compound; space group; case; theory; remark; result
Ti2Rh; I4/mmm; -; RPBE + Boltzmann transport; the same calculation in r2SCAN missed its lab check; "electron mean free path at 295 K, as ρλ over the phonon-limited resistivity (along a) 13.8 nm; electron mean free path at 295 K, as ρλ over the phonon-limited resistivity (along c) 12.4 nm; current-weighted electron mean free path at 295 K (along a) 14.4 nm; current-weighted electron mean free path at 295 K (along c) 13.7 nm"
MoO2(CH3)Br* → MoO2Br* + CH3* on Mo(111); -; -; rev-vdW-DF2; this method puts whole depositions too far uphill; reaction energy (each species adsorbed separately) -0.32 eV
a-InGaZnO4 (low density, 5.24 g/cc); -; "Ga atom (bonded to 4 O; 2.42 Å from the defect) at interstitial H (charge +1; as a hydroxyl; nearest metals Ga at 2.4 Å, Ga at 2.5 Å, Zn at 2.9 Å, Zn at 3.1 Å and Ga at 3.2 Å)"; r²SCAN; "such values missed their lab check; a learned potential made the glass"; "quadrupole coupling C_Q of ⁷¹Ga 19.9 MHz; field-gradient asymmetry η 0.60"
polar orthorhombic Hf0.5Zr0.5O2 (space group 29) with a cation-site Ti fraction of 6.25%; -; εxx = εyy = -2% referred to the polar phase's (111) plane, this phase's own lowest-energy orientation, one SQS realization, Hf15Zr15Ti2O64; r²SCAN+rVV10; -; "mean Bader charge of Ti 2.36 e; mean Bader charge of Hf 2.72 e; mean Bader charge of Zr 2.69 e; mean Bader charge of O -1.34 e"
antipolar orthorhombic HfO2 (Pbca) with 12.5 cat.% Y, 6.25 cat.% Ge and charge-compensating oxygen vacancies (3.12% of O sites); -; σ = 0, single SQS configuration, Hf26Y4Ge2O62; r²SCAN+rVV10; -; "mean Bader charge of Y 2.26 e; mean Bader charge of Hf 2.72 e; mean Bader charge of Ge 2.49 e; mean Bader charge of O -1.37 e"
2H-WS2; -; substitutional B on the W site, chemical potentials referenced to the elemental phases; rev-vdW-DF2 with HSE06 band edges; not checked against measurements; "formation energy with Fermi level in mid gap 4.83 eV; most stable charge with Fermi level in mid gap -1 e"
gas-phase reaction WH6 + NH3 → WH5(NH2) + H2; -; -; transition-state theory on CCSD(T)//PBE0-D3(BJ); "not checked against measurements; the reactants first form a complex; the barrier from the reactants' complex may be much higher"; "log10 of the rate per molecule in s⁻¹ under 100 Pa of the co-reactant (200 °C) 3.0; log10 of the rate per molecule in s⁻¹ under 100 Pa of the co-reactant (300 °C) 3.1; log10 of the rate per molecule in s⁻¹ under 100 Pa of the co-reactant (400 °C) 3.1"
monoclinic ZrO2 (P21/c) alloyed with Ge at 6.25% of the metal sites; -; εxx = εyy = 0% referred to the polar phase's (111) plane, this phase's own lowest-energy orientation, one SQS realization, Zr30Ge2O64; LDA; "not checked against measurements; the monoclinic phase is strongly distorted"; "mean static permittivity (at fixed strain) 26.8; static permittivity normal to the film (at fixed strain, with its long axis at about 55° to the film's normal, its twofold axis at about 55° to the film's normal and the normal within its acute angle) 23.8; mean optical permittivity 5.27; lowest principal static permittivity (at fixed strain) 17.9; middle principal static permittivity (at fixed strain) 24.9; highest principal static permittivity (at fixed strain) 37.6"
tetragonal (P42/nmc) Hf0.5Zr0.5O2 with Ba on 3.12% of the cation sites and compensating vacancies on 1.56% of the O sites; -; clamped to the polar phase's (001) plane at -3% biaxial strain, in its own lowest orientation, one quasi-random Zr16Hf15BaO63 cell; r²SCAN+rVV10; the tetragonal cell is distorted, and is tetragonal only on average; "density 8.296 g/cm³; effective polar phonon frequency 275 cm-1"
polar orthorhombic (Pca21) Hf0.5Zr0.5O2 with Ge on 6.25% of the cation sites and uncompensated vacancies on 3.12% of the O sites; -; stress-free, one quasi-random Hf15Zr15Ge2O62 cell; r²SCAN+rVV10; -; "effective coordination number of Ge 2.7; mean bond length of Ge 1.954 Å; effective coordination number of Hf 6.6; mean bond length of Hf 2.124 Å; effective coordination number of Zr 6.5; mean bond length of Zr 2.138 Å"
Si(111) with a monolayer of H (one on each outermost Si atom); -; etch step (*Si)GeH2(OH) → *SiH + GeH(OH)(g) (GeH(OH) leaving), in-plane cell area of 1.15 nm²; HSE06-D3(BJ)//r²SCAN+rVV10 with a CCSD(T) cluster correction; r2SCAN+rVV10 missed its lab check on desorption; "reaction energy (to the separated products) 1.44 eV; desorption energy of the gaseous product 0.33 eV"
bcc Nb Σ57 (774)[1-10] symmetric tilt grain boundary; -; -; r²SCAN; -; radius of the largest interstitial hole, to the nearest nucleus 2.21 Å
[RuF2(OH)(H2O)3] species in an aqueous medium; -; octahedrally coordinated, doublet spin state; ωB97M-V/SMD//B3LYP-D4 with 12 explicit outer waters; -; total intrinsic atomic orbital charge on the outer waters 0.15 e
a-In-Ga-O (cation ratio In:Ga = 1:1); -; O atom (bonded to 3 In and 1 Ga at 1.89 to 2.30 Å), no defects, quench #3; LAK on r²SCAN geometries; "such values missed their lab check; a learned potential made the glass"; quadrupole coupling C_Q of ¹⁷O 2.36 MHz
amorphous SiO2 with 4.1 OH per nm²; -; reaction O-H* + Si(OEt)4 → O-Si(OEt)3* + EtOH (first ligand exchange), 1.45 nm² cell; r²SCAN+rVV10; "not checked against measurements; one patch of a glass that a learned potential made"; "adsorption energy before reaction (negative if bound) -1.52 eV; reaction energy (from the separated reactants to the separated products) -0.92 eV; reaction energy (from the separated reactants to the separated products, at the best site found) -1.05 eV; reaction energy (from the separated reactants to the adsorbed products, before desorption) -1.51 eV; desorption energy of the gaseous product 0.59 eV"
NH2 on unpassivated, bare Ni(111); -; non-dissociative adsorption, θ = 1.20 nm⁻²; RPBE; -; shortest bond from adsorbate N to surface Ni 1.95 Å
bare TiN(100) versus amorphous SiO2 with 4.1 OH per nm²; -; "initial uptake of tricarbonyl(trimethylenemethane)ruthenium after the inhibitor benzenethiol (100 Pa; a full layer wherever it stays), precursor at 10 Pa"; transition-state theory on r²SCAN+rVV10 (no better than guessing on published processes); "this method missed its lab check on sticking probabilities; first steps on ideal surfaces, not a film's selectivity; one patch of a glass that a learned potential made; the limits are for a further step that takes 1 s or no time; the reference surface relaxed to a lower form; the slab has a lower form; this approach missed its lab check on selectivity; uptake on TiN(100) is rough"; "lower limit of log10 of the uptake rate on TiN(100) over that on SiO2 (150 °C) -10.7; lower limit of log10 of the uptake rate on TiN(100) over that on SiO2 (250 °C) -8.8; lower limit of log10 of the uptake rate on TiN(100) over that on SiO2 (350 °C) -7.5; upper limit of log10 of the uptake rate on TiN(100) over that on SiO2 (150 °C) -8.2; upper limit of log10 of the uptake rate on TiN(100) over that on SiO2 (250 °C) -5.2; upper limit of log10 of the uptake rate on TiN(100) over that on SiO2 (350 °C) -2.5"
Cu; Fm-3m; under a constant hydrostatic pressure of 8 GPa, in tension along [100], other stresses relaxed, stress and strain counted from the hydrostatic state; r²SCAN; "not checked against measurements; in r2SCAN an instability sets in before the peak"; "ideal tensile strength (first peak of the true stress) 35.9 GPa; engineering tensile strain at the peak stress 40 %"
gaseous CH3CH2CH2S; -; -; ωB97M-V//ωB97X-D3(BJ); not checked against measurements; adiabatic electron affinity 1.91 eV
OH-terminated amorphous Ta2O5 (4.7 OH nm⁻²); -; "reaction SiMe2(NMe2)2 → SiC6H18N2(H)* (in which the surface's O-H bond parts, with what it took from the surface in brackets; SiMe2(NMe2)2 = bis(dimethylamino)dimethylsilane), supercell area of 1.27 nm²"; HSE06-D3(BJ)//r²SCAN+rVV10; "not checked against measurements; one patch of a glass that a learned potential made; the slab has a lower form"; reaction energy (from the separated reactants to the adsorbed products) -1.70 eV
Co65Al35 (amorphous); -; melt-quenched, begun with parallel moments; LDA on PBEsol geometries; "one sample is partly crystalline; a learned potential made the glass"; "mean size of an atom's magnetic moment 0.51 μB; largest size of an atom's magnetic moment 1.39 μB"
dissociation of adsorbed CH3CCHC into adsorbed CH2CCHC and H on Ru(10-11); -; -; harmonic transition-state theory on RPBE//rev-vdW-DF2; -; "log10 of the forward rate constant in s⁻¹ (200 °C) 8.4; log10 of the forward rate constant in s⁻¹ (300 °C) 9.2; log10 of the forward rate constant in s⁻¹ (400 °C) 9.7; log10 of the backward rate constant in s⁻¹ (300 °C, per site at unit coverages) 7.3"
2H-WSe2; P63/mmc; vacancy of Se next to interstitial H, 2H polytype, at the measured lattice, charge +1, C3v symmetry; HSE; -; mean distance from H to 3 W neighbours (for the defect's H) 2.047 Å
distorted cubic TaN(100) without adsorbates; -; "surface Ta atom (bonded to 5 N, and to O of the adsorbate; 0.5 Å below the adsorbate-free surface's top heavy atom; one of 2 alike) beside reacted acetylacetone (enol) (split into C5H7O (on Ta) and OH (on Ta)), 0.65 nm⁻² coverage"; r²SCAN ΔSCF on r²SCAN+rVV10 geometries; "its lab check passed, but had no case like this; the thin slab distorts; the surface is metastable, as it has a lower form; the slab is probably too thin, so it may be 0.4 eV off; other products may be lower"; "core-level Ta 4f7/2 binding-energy shift (relative to the substrate's own line) 0.10 eV; initial-state part of the Ta 4f7/2 shift (relative to the substrate's own line) -0.07 eV; final-state (screening) part of the Ta 4f7/2 shift (relative to the substrate's own line) 0.17 eV"
the gas-phase reaction Ru(iPr-fmd)3 → Ru(iPr-fmd)2 + iPr-fmd; -; iPr-fmd: N,N'-diisopropylformamidinato; a collision-limit estimate on ωB97M-V//PBE0-D3(BJ); not checked against measurements; "log10 of an upper bound on the high-pressure rate constant in s⁻¹ (200 °C) -8.4; log10 of an upper bound on the high-pressure rate constant in s⁻¹ (300 °C) -3.0; log10 of an upper bound on the high-pressure rate constant in s⁻¹ (400 °C) 0.7"
Rh(C2H4)F5 on Rh(111); -; -; r²SCAN+rVV10//rev-vdW-DF2; "the same calculation in rev-vdW-DF2 missed its lab check; some starts fell apart, so it may be short-lived; the slab's lower magnetic state isn't used"; formation energy (against Rh(s), CH4(g), HF(g) and H2(g)) 2.84 eV
the reaction Co(tmeda)Cl2(g) + 3 SiH3CH3(g) → CoSi2(s) + tmeda(g) + SiCl2(g) + 3/2 C2H4(g) + 6 H2(g); -; tmeda: tetramethylethylenediamine; ωB97M-V with measured sublimation enthalpies and rev-vdW-DF2's formation energy of the solid; this method missed its lab check; reaction enthalpy at 298 K 2.20 eV
aqueous [In(CH3N5)(OH)2(H2O)3]⁺; -; "octahedral, singlet, ligand bound by 1 ring N, protonated at ring N; ligand, in any protonation state: 5-aminotetrazolate"; B3LYP-D4/C-PCM with 12 explicit outer waters; -; "mean bond length from In to the ligand's ring N 2.289 Å; mean bond length from In to hydroxide 2.131 Å; mean bond length from In to water 2.258 Å; number of hydrogen bonds donated to the outer waters 10; number of hydrogen bonds accepted from the outer waters 5"
an O vacancy near the interface of amorphous Al2O3 on amorphous InGa3Zn2O8; -; 0.7 Å into the amorphous Al2O3 from interface 1, total charge 0, reaction: the O vacancy + H2 → 2 H on its cations; HSE; "one path at one site in one model; not checked against measurements"; "energy of the transition state relative to the neutral site alone and H2 in the gas 1.44 eV; energy of the final state relative to the neutral site alone and H2 in the gas -0.69 eV"
HfZrO4; P21; substitutional Ge on the Hf site, ordered phase of the alloy; r²SCAN; -; "Bader charge of the Ge atom (defect charge +2) 2.54 e; Bader charge of the Ge atom (defect charge 0) 2.49 e; Bader charge of the Ge atom (defect charge -2) 1.42 e"
amorphous Si3N4 with 4.3 NH2 and 4.3 NH per nm²; -; "surface N atom (bonded to 2 H and Si, and to Hf of the adsorbate; donating an H bond to N; level with the adsorbate-free surface's top heavy atom) beside the adsorbed product of the step N-H* + HfCl4 → N-HfCl3* + HCl, coverage 0.86 per nm²"; r²SCAN+rVV10; "one small patch, and a learned potential made the glass; the surface is metastable, as it has a lower form; the product may have lower forms"; "bond length N-H 1.02 Å; bond length N-Si 1.77 Å; bond length N-Hf (to the adsorbate) 2.37 Å; hydrogen-bond length from H to its acceptor (donated to N) 2.31 Å"
4H-SiC; -; substitutional Te on the Si site paired with a Si-site vacancy, lowest-energy structure on the migration pathway; HSE; not checked against measurements; "lowest principal value of the elastic dipole (positive if it expands the crystal) (charge -2, Fermi level at the valence band top) -5.5 eV; middle principal value of the elastic dipole (positive if it expands the crystal) (charge -2, Fermi level at the valence band top) 8.9 eV; highest principal value of the elastic dipole (positive if it expands the crystal) (charge -2, Fermi level at the valence band top) 18.7 eV"